Computed values

| Formula | Space group | Case | Method | Volume per atom [Å^3/atom] |
|---|---|---|---|---|
| YZn2AlGa | #129 | - | PET-OMat-S (machine-learned potential) | 18 |
| Nb3Ga4 | Immm | - | DFT-PBEsol | 16 |
| YbCo2O4 | #10 | - | PET-OMat-S (machine-learned potential) | 12 |
| CsRbH2Cl4 | #97 | under 1 GPa pressure | DFT-r2SCAN | 27 |
| CuAgPO3 | Pc | - | DFT-r2SCAN | 15 |
| TaIr3O8 | #148 | - | MACE-MPA-0 (machine-learned potential) | 10 |
| In3GaTe2Se2 | #160 | (0001) biaxial strain, ε = -1.2% | PET-OMat-S+D3(BJ) (machine-learned potential) | 30 |
| Sn4Ge2Se3Te3 | #10 | under 1 GPa pressure | DFT-PBEsol | 26 |
| Nb3MoCo3Al | #187 | - | DFT-PBEsol | 14 |
| AgCuAl2S4 | #121 | under 15 GPa pressure | PET-MAD-S 1.6 (machine-learned potential) | 17 |
| GeIn2S4 | I-4m2 | - | DFT-r2SCAN | 22 |
| ScGaN2 | #166 | - | DFT (LDA) | 10 |
| La2Ni4ZnGa3 | #115 | - | DFT-PBEsol | 17 |
| In7P6Sb | #160 | - | DFT-PBEsol | 27 |
| Hf5C4As | Immm | - | HISS | 14 |
| SrCaFeGeO6 | #119 | - | DFT-PBEsol | 11 |
| VMoPt14 | #44 | - | DFT-PBEsol | 15 |
| MgSn2Sb2 | R-3m | - | DFT-HSE06 | 28 |
| KH2PO3Se | #8 | - | WC | 15 |
| In3GaNAs3 | #160 | - | GFN1-xTB (tight binding) | 24 |
| CaMg5As4 | #164 | (0001) biaxial strain, ε = +1% | DFT (LDA) | 22 |
| W2ZnC | #166 | - | PET-OMAD-S (machine-learned potential) | 13 |
| RuNiCu | #44 | under 7.5 GPa pressure | PET-MAD-S 1.6 (machine-learned potential) | 11 |
| SnAu2SbBi2 | #8 | - | DFT-PBEsol | 27 |
| CoNi4Ru2Ge4 | P3m1 | - | PET-OMat-S (machine-learned potential) | 13 |
| Hg6Zn4Se2TeS7 | #6 | - | PET-OMat-S (machine-learned potential) | 26 |
| NbTaCu2Al4 | #5 | - | BEEF-vdW | 15 |
| Ru2CuAl | #10 | - | DFT (LDA) | 13 |
| In7GaSe4S4 | P3m1 | +0.75% uniaxial strain along [0001] | r²SCAN+D3(BJ) | 28 |
| Tl3GaAlSb5 | #44 | - | DFT-r2SCAN | 34 |
| CeRu2As2 | #139 | - | DFT-PBEsol | 18 |
| Gd2NiZn3 | Pmm2 | - | DFT-PBEsol | 19 |